hafnium dioxide [P42/nmc] by r²SCAN => bulk modulus B_0 201 GPa [experiment: HfO2 (PbCl2 type, Pnma): bulk modulus 340 GPa]
AsGaGeTe [R3m] by r2SCAN+rVV10 => bulk modulus B_0 31 GPa
CdO2Tl2 [P-3m1] by HSE => calculated bandgap energy 1.12 eV
BBe2N4P [I-42m] by HSE => volume per atom 7.1 Å³/atom